At the r2SCAN level, Cr5N6 in P63/mcm shows a calculated density of 5.96 g/cc, an energy above the convex hull of competing phases of 211 meV/atom and an E_coh per atom of 4.77 eV per atom.
At the r2SCAN level, La2Co2Ga in Immm shows a calculated density of 7.30 g/cc, an energy above the convex hull of competing phases of 112 meV/atom, an E_coh per atom of 4.23 eV per atom and a N(EF) of 0.59 per eV per atom.
At the r2SCAN+rVV10 level, ordered KTe0.5S1.5 in Pnma shows a calculated density of 2.96 g/cc, an energy above the convex hull of competing phases of 15 meV/atom and an E_coh per atom of 3.13 eV per atom.
At the r2SCAN level, PrNiBi2 in P4/nmm shows a calculated density of 9.98 g/cc, an energy above the convex hull of competing phases of 34 meV/atom and a N(EF) of 0.59 per eV per atom.
According to r2SCAN+rVV10, NbNi in Pmma has a calculated density of 9.02 g/cc, an energy above the convex hull of competing phases of 91 meV/atom, an E_coh per atom of 5.97 eV per atom and a N(EF) of 0.81 per eV per atom.
According to r2SCAN, HgThN in P4/nmm has a calculated density of 11.10 g/cc, an energy above the convex hull of competing phases of -51 meV/atom, an E_coh per atom of 5.03 eV per atom and a N(EF) of 0.47 per eV per atom.
According to r2SCAN, Pb16PdZr12Ti3O48 in P1 has a calculated density of 7.97 g/cc and an E_coh per atom of 5.90 eV per atom.
At the r2SCAN level, AgTa3O8 in P21/c shows a calculated density of 8.64 g/cc, an energy above the convex hull of competing phases of 14 meV/atom and an E_coh per atom of 6.85 eV per atom.
At the r2SCAN level, pre-perovskite PbTiO3 in I4/m shows a calculated density of 6.84 g/cc, an energy above the convex hull of competing phases of 5 meV/atom and an E_coh per atom of 5.74 eV per atom. As measured, PbTiO3 (P4mm) has a density of 7.9 g/cm³ (single crystal).
According to HSE06, barium bismuth tantalate (BaBi2Ta2O9) in Fmm2 has a calculated density of 8.74 g/cc and an energy above the convex hull of competing phases of 9 meV/atom.
At the r2SCAN+rVV10 level, Sc3SbTe2 in C2/m shows a calculated density of 5.62 g/cc, an energy above the convex hull of competing phases of 41 meV/atom, an E_coh per atom of 4.68 eV per atom and a N(EF) of 0.57 per eV per atom.
According to r2SCAN, cubic double perovskite Ba2YBiO6 has a calculated density of 6.96 g/cc, an energy above the convex hull of competing phases of 7 meV/atom and an E_coh per atom of 5.40 eV per atom.